formula & space group & system & functional & remark & result \\
\hline
bare Mo(110) versus hydroxylated monoclinic ZrO$_{2}$($\bar{1}$11), with 4.5 bridging OH per nm² & - & initial uptake of MoO2Cl2 with no inhibitor, precursor at 10 Pa & transition-state theory on optB88-vdW//r2SCAN+rVV10 (no better than guessing on published processes) & r2SCAN+rVV10 missed its lab check on sticking probabilities; first steps on ideal surfaces, not a film's selectivity; this approach missed its lab check on selectivity; uptake on Mo(110) may be too high; uptake on ZrO2 may be too high & log10 of the uptake rate on Mo(110) over that on ZrO2 (250 °C) 0.0; log10 of the uptake rate on Mo(110) over that on ZrO2 (400 °C) 0.0; log10 of the uptake rate on Mo(110) over that on ZrO2 (550 °C) 0.0 \\
ZrSi2 & Cmcm & randomly placed Zr vacancies, 11.8 per 100 lattice sites, or 35% of the Zr sites & GGA-PBEsol & many defects may have changed form on relaxing; a cell changed shape, which a film might not allow & typical distance from Zr to the nearest Zr 3.36 Å; typical distance from Zr to the nearest Si 2.65 Å; typical distance from Si to the nearest Si 2.44 Å \\
OH-terminated m-HfO$_{2}$($\bar{1}$11) (terminal OH: 2.3 nm⁻², bridging OH: 2.3 nm⁻²) & - & surface Hf atom (bonded to 7 O; 1.8 Å below the adsorbate-free surface's top heavy atom) beside reacted tBuCOOH (split into C5H9O2 (on Hf) and H (on O)), coverage 0.76 per nm² & r2SCAN on r2SCAN+rVV10 geometries & other products may be lower & Bader charge of Hf (ground state) 2.67 e; Bader charge of Hf (with the core hole, counting its charge) 2.81 e \\
a-In–Ga–Zn–O with cation ratio In:Ga:Zn = 1:3:6 & - & Zn atom (neighbours O at 1.90, 1.90, 2.04 and 2.19 Å; nearest metal Ga at 2.82 Å; 2.99 Å from the defect) at interstitial H (charge +1; as a hydroxyl; nearest metals Zn at 2.5 Å, Zn at 2.5 Å, In at 2.7 Å, Ga at 2.9 Å and Zn at 3.0 Å) & r2SCAN ΔSCF & not checked against measurements; a learned potential made the glass; the structure isn't a minimum in HSE06; without the cell's charged background, about 0.2 eV higher per unit of positive charge & core-level Zn 2p binding-energy shift (relative to its element's mean in the defect-free film) 0.30 eV \\